{"compound": "FSG (SiOF) with 7 at.% F (modeled as Si36F8O68)", "system": "reaction Si-O + NH3 → Si-NH2 + H-O of one molecule with one Si-O bond, single typical site: bond length 1.62 Å, Si under attack with 4 O neighbors, departing O with 2 Si neighbors and a bond angle of 141°", "method": "r²SCAN+rVV10", "remark": "this method missed its lab check on reaction energies; the glass is a bond-switching model", "reaction Gibbs energy at 25 °C and 1 bar partial pressure of each gas [eV]": 1.24, "reaction Gibbs energy at 400 °C and 1 bar partial pressure of each gas [eV]": 1.84, "reaction Gibbs energy at 900 °C and 1 bar partial pressure of each gas [eV]": 2.60}
{"compound": "amorphous oxide of Ga and Zn in the atomic ratio 1:1", "system": "Zn atom (neighbours O at 1.87, 1.92 and 1.97 Å; nearest metal Ga at 2.90 Å; 2.08 Å from the defect) at an O vacancy (charge +1; the missing O was bonded to 1 Ga and 2 Zn; nearest metals Ga at 1.8 Å, Zn at 2.1 Å, Zn at 2.2 Å, Ga at 2.9 Å and Ga at 3.3 Å)", "method": "r²SCAN", "remark": "not checked against measurements; a learned potential made the glass; the isotropic part lacks core polarization; this form is never the stable one in HSE06", "a_iso(⁶⁷Zn) [MHz]": 175, "zinc-67 principal hyperfine parameter A of smallest magnitude [MHz]": 165, "intermediate-magnitude principal value of the ⁶⁷Zn hyperfine tensor [MHz]": 168, "largest-magnitude principal value of the ⁶⁷Zn hyperfine tensor [MHz]": 191}
{"compound": "silicon (Si)", "system": "Mg interstitial, defects of charge +2 at 1 × 10²⁰ cm⁻³, no scattering by free electrons or holes", "method": "PBEsol (partly with r²SCAN force constants) + T-matrix and Boltzmann transport", "remark": "the same calculation in r2SCAN missed its lab check on dopants that give free carriers", "relative decrease in lattice thermal conductivity κL at 300 K [%]": 27, "1/κ_defective − 1/κ_pristine at 300 K [m K/kW]": 2.8}
{"compound": "InAs (F-43m) with Se on 3.7% of the As sites (6.6×10²⁰ cm⁻³)", "system": "periodic array of neutral dopants, at the undoped r2SCAN+rVV10 lattice, no spin-orbit coupling", "method": "HSE06 on r²SCAN geometries", "remark": "not checked against measurements", "n/ND": 1, "theoretical bandgap of the undoped material [eV]": 0.394}
{"compound": "an adlayer of TiCp on N/Ti-terminated TiN(100)", "system": "1.34 nm² cell", "method": "rev-vdW-DF2", "remark": "lies above a mixture of thinner and denser layers in rev-vdW-DF2", "electron work function at a surface coverage of 1.5 nm⁻² [eV]": 3.34, "mean net charge per adsorbate from Bader analysis, coverage 1.5 per nm² [e]": 0.29}
{"compound": "O3 on the hydroxylated (0001) face of alpha-phase Al2O3 bearing 15.3 bridging OH nm⁻²", "system": "molecular adsorption, coverage 0.73 nm⁻²", "method": "rev-vdW-DF2//r²SCAN+rVV10", "remark": "not checked against measurements; the gap nearly closes, so it's sensitive to the cell and method", "adsorption energy E_ads (negative = exothermic) [eV]": -0.43}
{"compound": "Cl on O's site in amorphous In-Ga-Zn oxide (In:Ga:Zn = 2:2:1)", "method": "HSE06", "remark": "a learned potential made the glass; not checked against measurements; some of its traps are shallow in r2SCAN, and may ionise in a larger cell", "standard deviation of the (+1/-1) charge transition level over sites [eV]": 0.24}
{"compound": "CH3O(a) → HCHO(a) + H(a) on the Al-terminated (100) face of RuAl", "method": "harmonic transition-state theory on RPBE//rev-vdW-DF2", "remark": "a structure isn't fully relaxed", "log10(kf/s⁻¹) at 200 °C": -0.2, "log10(kf/s⁻¹) at 300 °C": 2.1, "log10(kf/s⁻¹) at 400 °C": 3.8, "common logarithm of the rate constant of the back reaction in s⁻¹ per site, at 300 °C and unit coverages": 5.9}
{"compound": "splitting of CH3CHC* into CH2CHC* and H* on the TiSi(210) facet", "method": "non-spin-polarized r²SCAN+rVV10//rev-vdW-DF2 in VASP", "remark": "the same calculation in rev-vdW-DF2 missed its lab check; these minima needn't be the lowest", "forward Eb with the local minimum just ahead of the TS on the path as initial state [eV]": 0.425, "reverse barrier from the local minimum just after the transition state [eV]": 0.020}
{"compound": "atomic N adsorbed on Si-terminated Mo5Si3(110)", "method": "rev-vdW-DF2", "sum of net atomic Bader charges over the adsorbate [e]": -1.52, "ΔΦ (after minus before adsorption) at one adsorbate per 1.01 nm² [eV]": 0.06, "highest adsorbate normal-mode frequency (harmonic approximation) [cm^-1]": 540}
{"compound": "anatase TiO2 with 1 Bi for Ti and 1 F for O in 8 formula units", "system": "lowest arrangement found, stress-free, space group Cm", "method": "r²SCAN+rVV10", "remark": "not checked against measurements", "⟨Ti–X⟩ bond length [Å]": 1.938, "Ti-site ECoN": 5.8, "⟨Bi–X⟩ bond length [Å]": 2.295, "Bi-site ECoN": 5.6}
{"compound": "gaseous [ZnF2]2", "system": "name: zinc difluoride dimer", "method": "ωB97M-V//ωB97X-D3(BJ)", "Zn 4s contribution to the orbital occupied by the extra electron in the rearranged anion [%]": 69, "F 2p contribution to the orbital occupied by the extra electron in the rearranged anion [%]": 13, "contribution from outside the free atoms' occupied shells to the added electron's orbital in the rearranged anion [%]": 16, "RMS radius of the excess-electron orbital in the rearranged anion [Å]": 1.8}
{"compound": "C", "space_group": "Fd-3m", "system": "V migration by the interstitial mechanism, path: the lowest for long-range travel, charge 0", "method": "PBEsol", "remark": "a rival form or path lies close; the same calculation in r2SCAN missed its lab check", "migration volume (positive if pressure raises the barrier) [Å³]": 0.4, "∂Em/∂ε_biax in the (001) plane, tensile strain positive [meV/%]": -18, "lower limit over orientations of the slope of hopping barrier versus tensile strain, uniaxial loading along [110] [meV/%]": -229, "(∂Em/∂ε)_max over orientations, uniaxial stress along [110], tension positive [meV/%]": 211}
{"compound": "Si2N2O", "space_group": "Cmc21", "system": "Cu on Si's site, charge +1, spin 2, about C1 symmetry, nucleus: N with 2 Si at 1.74 to 1.75 Å and 1 Cu at 1.97 Å, 1.97 Å from the atom with the most spin", "method": "r²SCAN on HSE06 geometries", "¹⁴N quadrupole coupling constant e²qQ/h [MHz]": 3.67, "Voronoi spin population of the atom [electrons]": 0.839}
{"compound": "germanium (Ge)", "space_group": "Fd-3m", "system": "(110)[1-10] shear loading, all other σij = 0", "method": "r²SCAN", "frequency of the softest non-translational phonon mode in a small supercell under 24.5% shear strain (negative values denote imaginary modes) [THz]": 1.92}
{"compound": "neutral aqueous hydrolysis of Si(OH)3–SnH3 (a cluster mimicking SiGeSn) at the Si–Sn bond", "system": "associative mechanism, in pure water, 3 extra water molecules treated explicitly", "method": "LC-ωPBE-D3(BJ)/SMD//B3LYP-D4", "remark": "this method missed its lab check", "relative Gibbs energy of the pre-reactive complex (25 °C, separated reactants as zero) [kJ mol⁻¹]": 10.5, "Gibbs energy of activation Δ‡G for TS1 measured from the isolated reactants (formation of the Si-O bond, 25 °C) [kJ mol⁻¹]": 60.1, "relative Gibbs energy of intermediate 1 (adduct, 25 °C, separated reactants = 0) [kJ mol⁻¹]": 55.3, "G(TS2) − G(separated reactants) for the Si–Sn bond-breaking step at 25 °C [kJ mol⁻¹]": 74.4, "ΔG(IM2) relative to isolated reactants (bond cleaved, new group on central atom, T = 25 °C) [kJ mol⁻¹]": 47.7, "free energy of the Si–O bond-forming transition state TS3 relative to the isolated reactants at 25 °C [kJ mol⁻¹]": 67.9}
{"compound": "Al", "space_group": "Fm-3m", "system": "Nb migration by the vacancy mechanism, path: the lowest for long-range travel, on Al's site, paired with a vacancy of Al", "method": "RPBE", "remark": "the same calculation in PBEsol missed its lab check", "lowest principal component of the activation elastic dipole tensor, transition state minus the orientation average of the ground state (positive if the crystal expands) [eV]": -3.7, "intermediate principal component of the activation elastic dipole, saddle point minus orientation-averaged ground state (positive if it expands the crystal) [eV]": -1.5, "maximum eigenvalue of the elastic dipole difference P_saddle − ⟨Pgs⟩, with ⟨ ⟩ the average over orientations (positive = expansive) [eV]": 6.6}
{"compound": "the (021) twin boundary in MnP-type NiSi", "method": "r²SCAN", "remark": "not checked against measurements", "GBE [J/m²]": 1.209, "ΔV/A [Å]": 0.02}
{"compound": "gas-phase dissociative ionization e⁻ + Ru(allyl)(CO) → Ru(CO) + allyl⁺ + 2 e⁻", "method": "B2GP-PLYP-D3(BJ)//ωB97X-D3(BJ)", "remark": "not checked against measurements", "0 K thermochemical threshold energy [eV]": 10.99}
{"compound": "methyl-functionalized amorphous SiO2 (model of SiOCH) with 2.8 Si-CH3/nm² and 1.4 OH/nm²", "system": "reaction [C4H11NSi]H* + RuO4 → [C4H11NSi]ORuO2(OH)* at a full inhibitor layer of bis(dimethylamino)dimethylsilane (bound by SiMe2(NMe2)2 + H* → SiC4H12N* + C2H7N; 0.7 per nm²), 1.45 nm² supercell", "method": "HSE06-D3(BJ)//r²SCAN+rVV10", "remark": "not checked against measurements; one patch of a glass that a learned potential made; the slab may have a lower form", "energy of the adsorbed products relative to the separated reactants [eV]": -2.29}
{"compound": "gaseous Sn(NEtMe)2", "system": "name: bis(ethylmethylamido)tin", "method": "binary-encounter-Bethe (BEB) theory on Hartree-Fock orbitals with an ωB97M-V threshold", "remark": "not checked against measurements", "electron-impact ionization rate constant (Maxwellian EEDF, Te = 2 eV) [m³/s]": 1.1e-15, "electron-impact ionization rate constant (Maxwellian EEDF, Te = 3 eV) [m³/s]": 6.8e-15, "electron-impact ionization rate constant (Maxwellian EEDF, Te = 5 eV) [m³/s]": 3.8e-14, "electron-impact ionization rate constant (Maxwellian EEDF, Te = 10 eV) [m³/s]": 1.8e-13}
{"compound": "La substituted at the Ta position in non-crystalline Ta4N5", "system": "averaged over the different sites", "method": "PBEsol on r²SCAN geometries", "remark": "not checked against measurements; a learned potential made the glass; sites were chosen for an easy hop of the host's atom", "activation barrier for a jump into an adjacent vacant Ta site [eV]": 1.27}
{"compound": "hydrogenated amorphous silicon nitride (SiN:H) with 20% H (modelled as Si44N62H26)", "system": "reaction Si-H + HBr → Si-Br + H2 of one molecule with one Si-H bond, at one 1.48 Å bond picked as typical, with the attacked Si bonded to 2 H and 2 N, and the leaving H to 1 Si", "method": "r²SCAN on r²SCAN+rVV10 geometries", "remark": "not checked against measurements; the glass is a bond-switching model", "encounter complex energy relative to the infinitely separated molecule and glass [eV]": 2.15}
{"compound": "Ni2 cluster adsorbed on the clean (-111) surface of monoclinic HfO2", "system": "minimum-energy configuration found, non-reacted with the surface", "method": "PBEsol", "remark": "the same calculation in r2SCAN+rVV10 missed its lab check; rests on an intact structure that is metastable against reacting with the surface", "energy released per atom when isolated adatoms aggregate into the cluster (positive if exothermic) [eV]": 0.87, "energy cost of splitting off one atom as an isolated adatom [eV]": 1.74}